Ca substituting for Ba (6-fold site) in palmierite-type Ba3Nb2O8 in R-3m (1 in 12) was studied in r2SCAN+D3(BJ), where its ΔE_sub equals 0.53 eV.
A 2D sheet of Ti2ZrHfSe8 in C2/m (1 monolayer) was studied in HSE06+D3(BJ) (remark: doubtful: this k-mesh is coarse for a metal), where its EA equals 5.17 eV.
Within hybrid DFT (HSE06), the (100) surface plane of CuRhZrSi2 in I-4m2 (thickness t = 5.6 Å) is found to have a computed band gap of 0.00 eV.
Within HISS, the (10-11) surface plane of ReSc6O12 in R-3 (thickness t = 11.7 Å) is found to have an E_vac − E_VBM of 6.77 eV.
A neutral vacant O site (Va_{O}) (site 2 of 8) in SiO2 in P1 (24-atom supercell) was studied in hybrid DFT (HSE06), where its computed widest band gap in the vicinity of the Fermi level equals 6.194 eV and its computed highest occupied to lowest unoccupied eigenvalue gap equals 6.194 eV. Experimentally, undoped SiO2 (amorphous, fused silica) has a band gap of 9.0 eV (298 K).
Within hybrid DFT (HSE06), Bi2Ba5P in P-1 is found to have an average DOS within approximately ±0.4 eV of the Fermi level of 0.500 states/eV per atom.
Within vdW-DF-C09, the (100) surface plane of GaZnCuIr in I-4m2 (thickness t = 5.7 Å) (remark: doubtful: it includes the strain energy of another functional's geometry) is found to have a surface formation energy of 2.12 J m-2.
A neutral vacant Pt site (Va_{Pt}) (site 3 of 3) in In2Pt5Rh in Pbam (32-atom supercell) was studied in HISS, where its average DOS within approximately ±0.4 eV of the Fermi level equals 0.524 states/eV per atom.
Within DFT-PBEsol, a neutral vacant Hf site (Va_{Hf}) in ZrHf2Ca3As6 in C2/m (36-atom supercell, referenced to the pure elements) is found to have a ΔE_f of 5.58 eV.
Within DFT (LDA), Ag4Sb3AsSe4 in Pm (remark: doubtful: it includes the strain energy of another functional's geometry) is found to have an excess enthalpy over a mechanical mixture of Pnma AgSbSe and Pnma AgAsSe of -0.590 meV/atom.
A neutral vacant Mg site (Va_{Mg}) in BiMg2O4 in I41/amd (28-atom supercell, referenced to the pure elements) was studied in r2SCAN+SOC (remark: doubtful: it includes the strain energy of another functional's geometry), where its ΔE_f equals 6.97 eV.
Within DFT (r2SCAN), GaAgMg2Se2S2 in Fmm2 (remark: doubtful: two programs disagree under PBEsol) is found to have a hole effective mass (harmonic mean over directions) of 1.895 mₑ.
I substituting for Te in HfTeH2 in R3m (1 in 16) was studied in r2SCAN+rVV10 (remark: doubtful), where its ΔE_sub equals 0.71 eV.
Within MACE-MPA-0 (machine-learned potential), LaNa2KI6 in R3 is found to have an elastic tensor component C44 of 4.98 GPa, a Poisson's ratio from the Hill-averaged bulk and shear moduli of 0.334, a longitudinal sound velocity v_l (polycrystalline) of 2.218 km/s, a speed of sound (shear waves, polycrystal) of 1.107 km/s and a Θ_D (elastic) of 104.0 K.
Al3V2 in Cmcm was studied in DFT-PBEsol, where its ΔH_f equals -0.10 eV/atom.
Within LC-ωPBE, a neutral potassium antisite on the rubidium site in Rb2KCu3As2 in R-3m (calculated in a cell of 32 atoms) is found to have a computed widest band gap in the vicinity of the Fermi level of 6.200 eV and a computed highest occupied to lowest unoccupied eigenvalue gap of 6.200 eV.
Within rev-vdW-DF2, Pd4PtNb in Cmmm (remark: doubtful: it includes the strain energy of another functional's geometry) is found to have a ΔH_f of -0.39 eV/atom.
Within hybrid DFT (HSE06), a slab cut parallel to the (010) plane of MnIr2Te6 (thickness t ≈ 8 Å (ordered-cell indices)) is found to have a computed band gap of 0.00 eV.
Within hybrid DFT (HSE06), the (11-20) surface of Hf3RhS6 in R-3 (9.1 Å film) (remark: doubtful: it includes the strain energy of another functional's geometry) is found to have a surface formation energy of 0.56 J m-2.
Within HISS, a (110) film of CuGeP2 (about 8 Å thick (on the ordered crystal's own axes), with Sb for the outermost P) (remark: doubtful) is found to have a computed band gap of 0.21 eV.
A Zr-on-Ti substitution (Zr_{Ti}) (site 3 of 3) in Ti5B6 in Cmmm (site fraction 1/20) was studied in hybrid DFT (HSE06), where its average DOS within approximately ±0.4 eV of the Fermi level equals 0.310 states/eV per atom.
A Sb-on-Sn substitution (Sb_{Sn}) (4-fold site) in Sn3Mg4Sr2Ge in C222 (site fraction 1/9) was studied in DFT (r2SCAN), where its average DOS within approximately ±0.4 eV of the Fermi level equals 0.216 states/eV per atom.
Within hybrid DFT (HSE06), the (10-10) surface plane of Al3CoTa2 in P63/mmc (thickness t = 13.2 Å) (remark: doubtful: it includes the strain energy of another functional's geometry) is found to have a surface formation energy of 2.22 J m-2.
A Ra-on-Cs substitution (Ra_{Cs}) in FeNaCs2Br6 in I4/mmm (site fraction 1/6) was studied in DFT (r2SCAN) (remark: not the ground state), where its net μ_spin per cell equals 14 μB and its largest on-site spin moment equals 3.984 μB.